First-principles data

At the r2SCAN level, Hf₃MoFe₈ in No. 160 shows an electronic density of states at the Fermi level N(EF) of 0.55 per eV per atom.
According to r2SCAN+rVV10, HgSn₂Br₆ in No. 12 has a Vzz(Sn) of -7.89 ×10²¹ V/m² and a quadrupole asymmetry parameter for tin of 0.51.
At the r2SCAN+rVV10 shifted to the HSE06 gap level, Rb₃Ca₂CuCl₉ in No. 12 shows a refractive index n (λ → ∞) of 1.66, an ε∞ of 2.76, a 589 nm refractive index of 1.69, a birefringence in the long-wavelength limit of 0.029, an optical anisotropy Δn (589 nm) of 0.035 and a direct absorption onset at α = 1 μm⁻¹ of 3.62 eV.
At the r2SCAN level, Ca₂Rh₃CuGe₄ in No. 115 shows a lightness in the CIE L*a*b* color space of 80, a color coordinate a* of 6, a b* (CIELAB color) of 12 and a metric chroma C*ab of 14.
According to r2SCAN, AgCu₂O₄ in No. 88 has an unscreened Drude ħω_p of 2.05 eV, a lowest bare plasma energy over all polarisations of 1.60 eV, a solar absorptance αs (opaque) of 56 %, a visible light transmission (VLT) through a 10 nm film of 30 %, a width of the energy range where the principal components of Re ε differ in sign of 0.00 eV and an average interband ε₂ between 800 and 2500 nm of 9.3.
At the r2SCAN+rVV10 level, Sr₂C₂I in No. 2 shows a ρλ figure of merit along the worst transport axis of 196 ×10⁻¹⁶ Ω m².
According to r2SCAN, Ca2LaZn2In2 in R-3m has a modulus of elasticity in shear of 29.9 GPa, an elastic modulus of 70.5 GPa, a Poisson ratio (ν) of 0.18, a theoretical density of 5.00 g cm⁻³, a bulk modulus under hydrostatic loading of 32.1 GPa and a universal anisotropy of 1.1.
At the r2SCAN level, CoNi2Ir in Pmm2 shows an unscreened Drude ħω_p of 5.28 eV, a lowest bare plasma energy over all polarisations of 4.64 eV, a lowest plasmon energy ħω_pl of 22.34 eV, a plasmonic figure of merit −ε′/ε″ at 633 nm of 0.33, a solar absorptance αs (opaque) of 30 % and a visible light transmission (VLT) through a 10 nm film of 12 %.
According to r2SCAN+rVV10, K₃TlPu₂S₆ in No. 12 has a conduction-band effective mass of 13.00 m_0.
At the r2SCAN level, TaPd₅Al₂ in No. 139 shows a Ta 5d electron count per atom (filled states) of 3.7, an occupied Ta 5d band center relative to the Fermi level of -3.60 eV, a Pd 4d electron count per atom (filled states) of 9.3, an occupied Pd 4d band center relative to the Fermi level of -4.18 eV, an Al 3p electron count per atom (filled states) of 2.3 and an occupied Al 3p band center relative to the Fermi level of -4.42 eV.
According to r2SCAN, Y3Pt4Ge2 in C2/m has an interband contribution to ε2 at 3 eV of 11 and an interband contribution to ε2 at 5 eV of 8.5.
According to r2SCAN, Sc6Al2C in Fm-3m has a formation energy from the elements of -0.50 eV atom⁻¹.
According to r2SCAN, orthorhombic perovskite SrHfO₃ in No. 62 has a conduction-band effective mass of 0.73 m_0.
According to r2SCAN, Sc3MgPd4 in R-3m has an incompressibility of 115 GPa.
According to r2SCAN+rVV10 shifted to the HSE06 gap, FrEuCl₃ in No. 140 has a refractive index n (λ → ∞) of 1.68, an ε∞ of 2.82, a 589 nm refractive index of 1.72, a birefringence in the long-wavelength limit of 0.005, an optical anisotropy Δn (589 nm) of 0.007 and an Abbe no. of 22.
At the r2SCAN level, Pd7BiSb2 in I4/mmm shows a DOS at EF with SOC of 0.58 per eV per atom.
At the r2SCAN level, BaCa₂Mg₂ in No. 127 shows an unscreened Drude ħω_p of 3.07 eV, a lowest bare plasma energy over all polarisations of 2.87 eV, a lowest plasmon energy ħω_pl of 8.89 eV, a plasmonic figure of merit −ε′/ε″ at 633 nm of 0.71, a solar absorptance αs (opaque) of 35 % and a visible light transmission (VLT) through a 10 nm film of 46 %.
According to r2SCAN, PrTiGe in No. 129 has a theoretical density of 6.25 g cm⁻³.
At the r2SCAN+rVV10 level, Rb₂Y₂UTe₆ in No. 12 shows a VB1–VB2 splitting in the spin channel of the VBM of 0.00 eV.
At the r2SCAN level, Hf₂SnN MAX phase shows a N 2p electron count per atom (filled states) of 4.0 and an occupied N 2p band center relative to the Fermi level of -6.09 eV.
At the r2SCAN+rVV10 shifted to the HSE06 gap level, KInAl₂Cl₈ in No. 148 shows a refractive index perpendicular to the c axis at 589 nm of 1.75 and a refractive index at 589 nm for light polarized along c of 1.74.
At the r2SCAN level, Mg₁₄InBi in No. 187 shows an atomic volume of 22.9 Å^3/atom.
At the HSE06 level, Ca₂CoSbO₆ in No. 11 shows a calculated bandgap of 3.09 eV.
According to r2SCAN, Hf₂Zn₃Ga₃ in No. 47 has a lightness in the CIE L*a*b* color space of 79, a color coordinate a* of -1, a b* (CIELAB color) of -2 and a metric chroma C*ab of 2.